Q: What does AM05 give for Zr₂Ti₂GaAl₃ (P2/m) (remark: doubtful: it includes the strain energy of another functional's geometry)?
A: The energy of formation is -0.42 eV per atom.

Task: estimate the LDA result for TiIrSi (Pnma) (remark: doubtful: it includes the strain energy of another functional's geometry).
Answer: energy of formation -1.06 eV per atom

Task: estimate the r²SCAN result for tungsten trisulphide (WS₃) (P4/ncc) (remark: doubtful: it includes the strain energy of another functional's geometry).
Answer: energy of formation -0.40 eV per atom

Task: estimate the LDA result for TaSTe (F-43m) (remark: doubtful: it includes the strain energy of another functional's geometry).
Answer: energy of formation -0.74 eV per atom

Q: What does LDA give for RbAlHf₂SO₅ (Pmmm)?
A: The energy of formation is -2.90 eV per atom.

Task: estimate the r2SCAN+rVV10 result for a sheet of Janus SnSSe (P3m1) (1 layer) (remark: doubtful: it includes the strain energy of another functional's geometry).
Answer: energy of formation -0.44 eV per atom

Q: What does r2SCAN+rVV10 give for BaHgPb (C2/m) (remark: doubtful: it includes the strain energy of another functional's geometry)?
A: The energy of formation is -0.64 eV per atom.

Task: estimate the r2SCAN+rVV10 result for GeSb₂Se₄ (R3m).
Answer: energy of formation -0.23 eV per atom